Crystal	Symmetry	Case	Theory	Remark	Result	experiment
AlSi8As	R3m, no. 160	-	r2SCAN+rVV10	-	ΔE vs. competing phases 46 meV atom⁻¹	-
CoGaB2O6	C2/c, no. 15	-	r2SCAN+U	-	theoretical minimum direct band gap 3.09 eV; theoretical fundamental gap including spin–orbit effects 2.95 eV	-
C18H5	P2/m, no. 10	-	r2SCAN+rVV10	-	magnetic moment 0.00 μ_B/atom	-
Tl2W3Te7I6	P31m	(11-21) surface	r2SCAN+rVV10	perhaps lowered by a distortion	specific surface energy 0.17 J/m²	-
Li2MgSiTe4	I-4	-	Meep, on r2SCAN with the gap of HSE06	-	extinction ratio of the wire grid at 248 nm 49.8 dB; WGP transmission T (λ = 248 nm) 40 %	-
Li2ZnGa	P-43m, no. 215	-	r²SCAN	-	magnetic moment 0.00 μ_B/atom	-
BAsO3	Pna21, no. 33	-	r2SCAN, of the electrons alone, at long wavelengths	-	birefringence 0.112; refractive index 1.584	-
BaSrPbSi3O9	P-1	-	r²SCAN	-	magnetic moment 0.00 μ_B/atom	-
CdZn(CN2)2	I212121, no. 24	-	r2SCAN+rVV10	-	mass per unit volume 3.68 g/cc; ΔE vs. competing phases 41 meV atom⁻¹; atomisation energy per atom 4.77 eV atom⁻¹	-
α-MnTe	P63/mmc, no. 194	-	Boltzmann equation in r2SCAN+rVV10	without scattering by spins	ratio of maximum to minimum directional lattice thermal conductivity at 300 K from the Boltzmann transport equation with the r2SCAN functional 1.58; lattice thermal conductivity along the least conductive direction at 300 K (BTE, r2SCAN) 1.81 W m-1 K-1; isotropically averaged lattice contribution to the thermal conductivity at 300 K (vdW-corrected r2SCAN) 2.16 W m-1 K-1	thermal conductivity 0.013 W/(cm K) (298 K, stoichiometric)
A-site-ordered perovskite CaCu3Ti4O12	-	bands: r2scan	r²SCAN	-	frontier d-electron bandwidth W 0.85 eV; dominant hopping parameter t for the frontier d bands 0.052 eV; variation in orbital energy among the frontier d orbitals 0.00 eV	-
Te7S2	C2	-	phonons at Γ and the response to a field (r2SCAN+rVV10)	-	static relative permittivity supplied to AMSET 25.7; effective polar-optical-phonon (POP) energy 13 meV	-